With PET-MAD-S 1.6 (machine-learned potential), we obtain for P substituting for Te in ZrTe (P-6m2) (1 in 18) a substitution energy of -0.5 eV.